NiAsO4 [I4_1md, tetragonal] by HSE06 (remark: doubtful: it includes the strain energy of another functional's geometry) → formation energy -1.13 eV/atom